We ran HSE06 ΔSCF on r²SCAN geometries on a defect pair of fluorine substituting for oxygen and zirconium substituting for hafnium (F_O–Zr_Hf) in m-hafnium dioxide (charge +1, on the O site with 3 Hf at 2.04 to 2.14 Å, atom: F with 2 Hf at 2.15 to 2.18 Å, 1 Zr at 2.30 Å and 6 O at 2.50 to 2.78 Å, part of the defect) (remark: such values missed their lab check, which had only other elements) and found that its core-level F 1s binding-energy shift (relative to F on O's site at charge +1) is -0.03 eV.
When a defect pair of fluorine substituting for oxygen and gallium substituting for zirconium (F_O–Ga_Zr) in monoclinic zirconium oxide [No. 14] (charge 0, on the O site with 3 Zr at 2.05 to 2.16 Å, atom: F with 2 Zr at 2.19 to 2.26 Å, 1 Ga at 2.32 Å and 5 O at 2.59 to 2.80 Å, part of the defect) is calculated with r²SCAN ΔSCF (remark: such values missed their lab check, which had only other elements), the core-level F 1s binding-energy shift (relative to F on O's site at charge +1) is -0.98 eV, the initial-state part of the F 1s shift (relative to F on O's site at charge +1) is -0.83 eV and the final-state (screening) part of the F 1s shift (relative to F on O's site at charge +1) is -0.15 eV.
We ran PBEsol ΔSCF on r²SCAN+rVV10 geometries on an F atom (bonded to 2 Cu of the surface; F-surface Cu 2.01 Å) of reacted SF6 (split into F3S (with no bond to the surface) and 3 × F (on Cu)) on bare Cu(100) (coverage 0.99 per nm²) (remark: not checked against measurements; other products may be lower) and found that its core-level F 1s binding-energy shift (relative to F bonded to S in gaseous SF6, after adding the adsorbate-free surface's work function) is -7.02 eV.
When an F atom (bonded to Ti of the surface) of adsorbed atomic F on NH-terminated TiN(111) (1 ML of NH on the sites of the next N layer) (at a coverage of 1.08/nm²) is calculated with r²SCAN ΔSCF on r²SCAN+rVV10 geometries (remark: not checked against measurements; an idealized termination; a bond of the surface opens; the hole is probably overscreened in this small cell), the core-level F 1s binding-energy shift (relative to F bonded to H in gaseous HF, after adding the adsorbate-free surface's work function) is -6.20 eV and the final-state (screening) part of the F 1s shift (relative to F bonded to H in gaseous HF, after adding the adsorbate-free surface's work function) is -4.58 eV.
We ran RPBE ΔSCF on r²SCAN+rVV10 geometries on an F atom (bonded to C; one of 3 alike) of intact adsorbed hexafluorobutadiene on bare Mo(110) (coverage 0.89 per nm²) (remark: not checked against measurements; at best metastable, as a reacted form is lower) and found that its core-level F 1s binding-energy shift (relative to F bonded to C in gaseous C4F6, a mean over 3 such atoms, after adding the adsorbate-free surface's work function) is -3.79 eV.
We ran r²SCAN ΔSCF on a defect pair of fluorine substituting for oxygen and yttrium substituting for hafnium (F_O–Y_Hf) in hafnon (hafnium(IV) silicate) (charge 0, atom: F with 1 Si at 1.66 Å, 1 Y at 2.32 Å and 1 Hf at 2.47 Å, part of the defect) (remark: such values missed their lab check, which had only other elements) and found that its core-level F 1s binding-energy shift (relative to F on O's site at charge +1) is -0.35 eV, its initial-state part of the F 1s shift (relative to F on O's site at charge +1) is -0.45 eV and its final-state (screening) part of the F 1s shift (relative to F on O's site at charge +1) is 0.10 eV.
We ran r²SCAN ΔSCF on r²SCAN+rVV10 geometries on an F atom (bonded to 3 La of the surface) of reacted ClF3 (split into ClF2 (on La) and F (on La)) on hydroxylated hexagonal La2O3(0001), with 10.0 OH per nm² (coverage 0.83 per nm²) (remark: not checked against measurements; one of several forms of this termination; the surface is metastable, as it has a lower form; other products may be lower; a little less sure, as it converged slowly) and found that its core-level F 1s binding-energy shift (relative to F bonded to Cl in gaseous ClF3, a mean over 3 such atoms) is -5.67 eV and its final-state (screening) part of the F 1s shift (relative to F bonded to Cl in gaseous ClF3, a mean over 3 such atoms) is -1.38 eV.
We ran HSE06 ΔSCF on r²SCAN+rVV10 geometries on an F atom (in CF2; bonded to C; one of 2 alike) of reacted CF2 (turned into CF3 (with F from the slab, on Si)) on α-cristobalite SiO2(101) surface with 4.9 F atoms per nm² (at a coverage of 0.61/nm²) (remark: not checked against measurements; other products may be lower) and found that its core-level F 1s binding-energy shift (relative to F bonded to C in gaseous CF2) is -1.77 eV.
We ran r²SCAN ΔSCF on r²SCAN+rVV10 geometries on an F atom (bonded to C, and to Ti of the surface; F-C 1.57 Å, F-surface Ti 2.10 Å; one of 2 alike) of intact adsorbed hexafluorobutadiene on clean C54-TiSi2(001) (at a coverage of 0.64/nm²) (remark: not checked against measurements; the thin slab distorts; the surface is metastable, as it has a lower form; at best metastable, as a reacted form is lower) and found that its core-level F 1s binding-energy shift (relative to F bonded to C in gaseous C4F6, a mean over 2 such atoms, after adding the adsorbate-free surface's work function) is -4.85 eV, its initial-state part of the F 1s shift (relative to F bonded to C in gaseous C4F6, a mean over 2 such atoms, after adding the adsorbate-free surface's work function) is -0.76 eV and its final-state (screening) part of the F 1s shift (relative to F bonded to C in gaseous C4F6, a mean over 2 such atoms, after adding the adsorbate-free surface's work function) is -4.09 eV.
We ran HSE06 ΔSCF on r²SCAN+rVV10 geometries on an F atom (in a molecule with no bond to the surface; bonded to C; one of 8 alike) of intact adsorbed octafluorocyclobutane on OH-terminated amorphous Al2O3 (7.2 OH nm⁻²) (at a coverage of 0.90/nm²) (remark: not checked against measurements; one small patch, and a learned potential made the glass; the surface is metastable, as it has a lower form; a bond of the surface opens) and found that its core-level F 1s binding-energy shift (relative to F bonded to C in gaseous C4F8) is -1.34 eV.
We ran HSE06 ΔSCF on r²SCAN+rVV10 geometries on an F atom (bonded to Ga of the surface; F-surface Ga 1.78 Å) of reacted SF6 (split into F3S (on N), F (on N) and 2 × F (on Ga)) on clean GaN(10-10) slab (at a coverage of 1.01/nm²) (remark: not checked against measurements; other products may be lower) and found that its core-level F 1s binding-energy shift (relative to F bonded to S in gaseous SF6) is -6.39 eV.